Simulation summary

trigonal PbZnS$_2$ (P3m1) was studied in HSE06@PBE, where its computed lowest direct band-gap energy E$_{dir}$ equals 2.216 eV. InGa3Al2As6 (Cm) was studied in HSE06@PBE, where its computed E$_g$ equals 1.24 eV. Within DFT-HSE06, tetragonal InPb$_2$NbO$_6$ (P4/mmm) is found to have a computed lowest direct band-gap energy E$_{dir}$ of 2.750 eV. Within SevenNet-0 (machine-learned potential), rhombohedral Lu$_2$S$_3$ (R-3c) (uniaxial strain ε = -1% along [11-20]) is found to have a V/N of 23.8 Å3/atom.